rhombohedral gold indium selenide (AuInSe₂) (R3̄m) was studied in PBEsol, where its formation energy equals -0.22 eV/atom.

tetragonal LaSiBi₂ (P4/mmm) was studied in MS-PBEl, where its formation energy equals -0.33 eV/atom.

tetragonal beryllium cadmium telluride (Be₂CdTe₃) (I4/mmm) was studied in LDA (remark: doubtful: it includes the strain energy of another functional's geometry), where its formation energy equals 0.09 eV/atom.

orthorhombic dicobalt germanide (Pnma) (ferromagnetic order) was studied in HSE06 (remark: doubtful: it includes the strain energy of another functional's geometry), where its formation energy equals -0.01 eV/atom.

triclinic Cd-Ga-Sn compound Cd₂Ga₂Sn₃ (P1̄) was studied in HSE06, where its formation energy equals 0.13 eV/atom.

rhombohedral Y-Zr-Rh compound Y₂Zr₂Rh₃ (R3̄m) was studied in r²SCAN, where its formation energy equals -0.79 eV/atom.

orthorhombic manganese iron germanide (Mn₂FeGe₃) (Cmmm) was studied in PET-OMat-S (machine-learned potential), where its formation energy equals -0.18 eV/atom.

chalcopyrite copper gallium telluride was studied in TPSS (remark: doubtful: it includes the strain energy of another functional's geometry), where its formation energy equals -0.22 eV/atom. Experiment gives it a formation enthalpy of -168.2 kJ/mol, or -0.4358 eV/atom.

NbVBr6 (Fm-3m) was studied in MS0, where its formation energy equals -0.90 eV/atom.

rhombohedral ruthenium indium fluoride (RuInF₆) (R3̄m) was studied in optPBE-vdW (remark: not the ground state), where its formation energy equals -1.96 eV/atom.

MnPt9Au2 (P4/mmm) was studied in vdW-DF-cx (remark: doubtful: it includes the strain energy of another functional's geometry), where its formation energy equals -0.06 eV/atom.

Within r²SCAN, orthorhombic ordered MnAl₁.₅Ga₁.₅ (C222) (remark: doubtful: it includes the strain energy of another functional's geometry) is found to have a formation energy of -0.12 eV/atom.

Within MACE-MPA-0 (machine-learned potential), tetragonal Co-Ni-Ga compound CoNi₂Ga (P4/mmm) is found to have a formation energy of -0.19 eV/atom.

Within r²SCAN, monoclinic hafnium niobium oxide (HfNbO₄) (C2/m) is found to have a formation energy of -3.25 eV/atom.

VCo2 (Fd-3m) was studied in MACE-MPA-0 (machine-learned potential), where its formation energy equals -0.03 eV/atom.

Within SevenNet-l3i5 (machine-learned potential), monoclinic VSnSe₃Te (Cm) (remark: doubtful: it includes the strain energy of another functional's geometry) is found to have a formation energy of -0.40 eV/atom.

Within MACE-MPA-0 (machine-learned potential), monoclinic K₂YAsO₄ (P2/m) is found to have a formation energy of -2.05 eV/atom.

tetragonal Ti-Ru-Al compound TiRu₂Al (P4/mmm) was studied in PBEsol, where its formation energy equals -0.72 eV/atom.

cubic Ta-Ti compound TaTi₂ (Fd3̄m) was studied in r²SCAN (remark: doubtful: it includes the strain energy of another functional's geometry), where its formation energy equals 0.20 eV/atom.

Within r²SCAN, tetragonal ordered Ga₀.₆Al₀.₄P₀.₄Sb₀.₆ (I4̄m2) is found to have a formation energy of -0.32 eV/atom.

orthorhombic SnPtS₂Te₂ (Imm2) was studied in PET-OMAD-S (machine-learned potential), where its formation energy equals -0.29 eV/atom.

trigonal titanium cobalt ruthenium silicide (TiCo₂RuSi₅) (P3m1) was studied in r²SCAN, where its formation energy equals -0.42 eV/atom.

Within r²SCAN, orthorhombic scandium sodium silver telluride (Sc₂NaAgTe₄) (Ima2) is found to have a formation energy of -1.10 eV/atom.

tetragonal silver aluminum thallium sulfide (Ag₂AlTlS₄) (I4̄) was studied in r²SCAN, where its formation energy equals -0.57 eV/atom.